Calculated properties

| crystal | symmetry | case | theory | result | observed |
|---|---|---|---|---|---|
| In4GaAl2As7 | R3m | neutral As-on-In antisite (site 2 of 4), 42-atom cell | DFT-HSE06 | calculated largest energy gap near the Fermi level 0.465 eV; calculated occupied-unoccupied gap 0.465 eV; net magnetic moment of the simulation cell (spin only) 0.000 Bohr magnetons; highest spin moment of any atom 0.000 Bohr magnetons | - |
| AlN | Fm-3m | - | DFT-HSE06 | calculated largest energy gap near the Fermi level 6.035 eV; calculated occupied-unoccupied gap 6.035 eV | AlN (wurtzite, P63mc): band gap 6.0 eV (300 K) |
| Au2CdO4 | I41/a | - | DFT-PBEsol | harmonic mean of the directional hole effective masses 2.303 mₑ | - |
| NiAu | P4/nmm | - | DFT-HSE06 | magnetic moment per atom 0.37 μB/atom | - |
| Ti4Ag5Au | Amm2 | - | DFT-r2SCAN | magnetic moment per atom 0.41 μB/atom | - |
| Mn3ZnC | Pm-3m | Ga substituting for Zn, 1 in 7 | PBEsol+DMFT | largest screened d-shell local moment in the paramagnetic phase 2.677 Bohr magnetons; maximum equal-time d-shell moment 3.075 Bohr magnetons | - |
| karrooite (MgTi2O5) | Cmcm | Ga substituting for Mg, 1 in 6 | DFT-r2SCAN | net magnetic moment of the simulation cell (spin only) 1 Bohr magnetons; highest spin moment of any atom 0.089 Bohr magnetons | - |
| Hf4SSe6Te | P3m1 | I-on-Se substitution (ISe) (site 6 of 6), 1 of 24 replaced | r2SCAN+D3(BJ)-ATM | ΔE_sub 0.72 eV | - |